{"compound": "orthorhombic MoAg", "space_group": "No. 65", "system": "+2.4% equibiaxial strain in (010), other strain components zero", "method": "WC", "DOS near EF (about ±0.2 eV) [states/eV per atom]": 0.728, "average vF [10⁵ m/s]": 5.327}